DFT results

Ta8Au (#139) by PET-OMAD-S (machine-learned potential) -> frequency of the lowest Γ-point optical mode (negative values denote imaginary frequencies) 67.17 cm-1
Sn2GeSi (Ama2) by DFT-PBEsol -> frequency of the lowest Γ-point optical mode (negative values denote imaginary frequencies) 21.56 cm-1
Co2Hf3Ge4 (C2/m) by PET-OMat-S (machine-learned potential) -> frequency of the lowest Γ-point optical mode (negative values denote imaginary frequencies) 60.84 cm-1
In2PbF4 (#139) by rVV10 -> frequency of the lowest Γ-point optical mode (negative values denote imaginary frequencies) 55.59 cm-1
Cs2CuAuBr6 (I4/mmm) by PET-OMAD-S+D3(BJ) (machine-learned potential) -> frequency of the lowest Γ-point optical mode (negative values denote imaginary frequencies) 36.44 cm-1
HfSn2GeO8 (Immm) by DFT-PBEsol -> frequency of the lowest Γ-point optical mode (negative values denote imaginary frequencies) 66.10 cm-1, average high-frequency dielectric constant 4.646, directionally averaged long-wavelength refractive index 2.155
Pt2PdNi6 (#136) by DFT-PBEsol -> frequency of the lowest Γ-point optical mode (negative values denote imaginary frequencies) 64.56 cm-1
Nb4GeSe8 (#216) by DFT-PBEsol -> frequency of the lowest Γ-point optical mode (negative values denote imaginary frequencies) -67.96 cm-1